Calculated properties

Compound & Space group & Functional & Remark & Calculated exciton binding energy E$_b$ accounted for in the optical band gap [eV] \\
\hline
ZnIn2SnO6 & R3 & the Wannier-Mott model (on r2SCAN's masses and permittivity) & by the Wannier-Mott model & 0.13 \\